Simulation summary

Within PBE, SnSi₃ (P3, trigonal) is found to have an energy of formation of 0.10 eV/atom.
IrCuAl₄ (I422, tetragonal) was studied in PBE, where its lattice constant a equals 6.081 Å, its lattice constant c equals 5.001 Å, its density equals 6.531 g/cm³, its mean distance to the nearest neighbour equals 2.568 Å and its mean distance from Ir to its 10 nearest neighbours equals 2.582 Å.
Within SevenNet-l3i5 (machine-learned potential), Zn6MoWN8 (Pm) is found to have a shear modulus (Hill average) of 39.42 GPa, a Young's modulus (Hill average) of 107.1 GPa, a highest zone-centre vibration of the computed cell of 794.6 cm⁻¹, an energy of mixing from Zn3MoN4 and Zn3WN4 in the Pmn21 structure of -0.561 meV/atom, a Poisson's ratio (Hill average) of 0.358 and a longitudinal speed of sound in a polycrystal of 5.251 km/s.
HfZr₃C₂N₂ (Cm, monoclinic) was studied in PBE, where its density of states within about 0.4 eV of the Fermi level equals 0.251 states/eV per atom.
PtNi4Al5 (P4/mmm) was studied in PBE, where its calculated band gap equals 0.00 eV.
Within PET-MAD-S 1.6 (machine-learned potential), Cd₂Hg₂MgZn₃Se₈ (Cm, monoclinic) is found to have a shear modulus (Hill average) of 19.50 GPa, a Young's modulus (Hill average) of 52.00 GPa, a highest zone-centre vibration of the computed cell of 289.1 cm⁻¹ and an energy of mixing from CdHgZn2Se4 and CdHgMg2Se4 in the Pmm2 structure of 2.141 meV/atom.
Within rev-vdW-DF2, a neutral vacant thorium site in zircon-type ThSiO₄ (36-atom cell) is found to have a net spin moment of the cell of 1.953 μB and a largest spin moment on one atom of 0.305 μB.
The (100) surface of GaAl4As5 (I-4) (9.0 Å film) was studied in PBEsol, where its ionization energy equals 4.93 eV.